Computed values

r2SCAN gives cubic YPtAgAu [F-43m, no. 216] a nearest-neighbour bond length d(Ag–Au) of 2.93 Å, a nearest-neighbour bond length d(Pt–Ag) of 2.93 Å and a nearest-neighbour bond length d(Y–Pt) of 2.93 Å. r2SCAN gives Y2GeAs [Cmcm] a minimum Ge–Ge interatomic distance of 2.78 Å and a nearest-neighbour bond length d(Y–As) of 2.78 Å.